compound  case  functional  remark  E_rel of the parent crystal (reference: bulk monoclinic P21/c) [meV per cation]
free-standing Hf0.5Zr0.5O2 slab (parent phase: polar orthorhombic Pca21, orientation: (101), cation layers: 8)  polarization along the c axis, alternating Hf/Zr layers, coverage of 3 H2O per 37 Å² on each surface  PBEsol on r2SCAN+rVV10 geometries  not checked against measurements  55.2